Task: estimate the DFT (r2SCAN) result for Ba3ZrF10 (space group Cmcm).
Answer: VB1–VB2 splitting 0.00 eV

Q: What does r²SCAN+rVV10 give for BaMg2BiSb (space group P3m1, No. 156)?
A: The VB1–VB2 splitting is 0.00 eV.

Task: estimate the DFT (r2SCAN) result for Cs4B2O5 (space group Cm).
Answer: VB1–VB2 splitting 0.42 eV

Q: What does r²SCAN+rVV10 give for C3H3Cu3I3N3 (space group Pnma, No. 62)?
A: The VB1–VB2 splitting is 0.00 eV.

Q: What does DFT (r2SCAN) give for Cs2PmTbO4 (space group P2/m, No. 10)?
A: The VB1–VB2 splitting is 0.00 eV.

Q: What does r²SCAN+rVV10 give for C7H15F6N2O2P (space group P2_1, No. 4)?
A: The VB1–VB2 splitting is 0.06 eV.

Task: estimate the r²SCAN+rVV10 result for CsTl2IF2 (space group P2_1/m, No. 11).
Answer: VB1–VB2 splitting 0.11 eV

Task: estimate the DFT (r2SCAN) result for BaAg2S2 (space group Pnma, No. 62).
Answer: VB1–VB2 splitting 0.15 eV

Q: What does DFT (r2SCAN) give for Cs3YF6 (space group P2_1/c, No. 14)?
A: The VB1–VB2 splitting is 0.00 eV.

Q: What does r²SCAN+rVV10 give for C22H38O6 (space group P1, No. 1)?
A: The VB1–VB2 splitting is 0.12 eV.

Q: What does DFT (r2SCAN) give for Na2SiS3 (space group P2_1/c, No. 14)?
A: The VB1–VB2 splitting is 0.00 eV.

Task: estimate the r²SCAN+rVV10 result for C18H10Cl2O2 (space group P-1, No. 2).
Answer: VB1–VB2 splitting 0.08 eV

Task: estimate the r²SCAN+rVV10 result for C11H10O5 (space group P2_1, No. 4).
Answer: VB1–VB2 splitting 0.04 eV

Q: What does DFT (r2SCAN) give for K3NaTh2O6 (space group C2/c, No. 15)?
A: The VB1–VB2 splitting is 0.00 eV.

Q: What does r²SCAN+rVV10 give for BaYAuSe3 (space group P21/m)?
A: The VB1–VB2 splitting is 0.50 eV.

Task: estimate the r²SCAN+rVV10 result for SrZnAsCl (space group R-3m, No. 166).
Answer: VB1–VB2 splitting 0.00 eV

Task: estimate the DFT (r2SCAN) result for Sr4MgSi2N6 (space group Fddd, No. 70).
Answer: VB1–VB2 splitting 0.00 eV

Task: estimate the r²SCAN+rVV10 result for SmTbBr3 (space group C2/m, No. 12).
Answer: VB1–VB2 splitting 0.16 eV

Q: What does r²SCAN+rVV10 give for C16H12N3O4Re (space group P-1)?
A: The VB1–VB2 splitting is 0.00 eV.

Task: estimate the r²SCAN+rVV10 result for SrHgGa2Cl8 (space group R-3, No. 148).
Answer: VB1–VB2 splitting 1.89 eV

Q: What does DFT (r2SCAN) give for Sr7CaTi8O24 (space group Pm-3m, No. 221)?
A: The VB1–VB2 splitting is 0.00 eV.

Q: What does r²SCAN+rVV10 give for Rb6InP3 (space group P1, No. 1)?
A: The VB1–VB2 splitting is 0.00 eV.

Q: What does DFT (r2SCAN) give for La2CuAlS5 (space group Cmc2_1, No. 36)?
A: The VB1–VB2 splitting is 0.04 eV.

Q: What does r²SCAN+rVV10 give for NbV3O10 (space group P-4m2, No. 115)?
A: The VB1–VB2 splitting is 0.69 eV.

Q: What does DFT (r2SCAN) give for TlY(SO4)2 (space group C2/m)?
A: The VB1–VB2 splitting is 0.00 eV.

Task: estimate the r²SCAN+rVV10 result for Fr5KH6 (space group C2/m, No. 12).
Answer: VB1–VB2 splitting 0.26 eV

Q: What does DFT (r2SCAN) give for NaLiTlF5 (space group C2/c, No. 15)?
A: The VB1–VB2 splitting is 0.00 eV.

Task: estimate the DFT (r2SCAN) result for PaCu5 (space group F-43m).
Answer: VB1–VB2 splitting 0.59 eV

Q: What does DFT (r2SCAN) give for CsH2BrF8 (space group C2/m)?
A: The VB1–VB2 splitting is 1.49 eV.

Task: estimate the r²SCAN+rVV10 result for SrCuSbSe3 (space group P2_1/m, No. 11).
Answer: VB1–VB2 splitting 0.20 eV

Task: estimate the r²SCAN+rVV10 result for C8H4F3N (space group P2_1/c, No. 14).
Answer: VB1–VB2 splitting 0.00 eV

Q: What does r²SCAN+rVV10 give for GaSiAsTe (space group P3m1, No. 156)?
A: The VB1–VB2 splitting is 0.75 eV.